{"compound": "bare (111)-oriented silver surface", "system": "ordered monolayer of the amine C18H39N (R-NH2 → RNH2*, R = octadecyl), 4.63 molecules per square nanometre, with 1 in the computational cell", "method": "rev-vdW-DF2", "remark": "this kind of calculation missed its lab check; such tilts were far too large", "tail tilt angle θ from the surface normal [deg]": 37}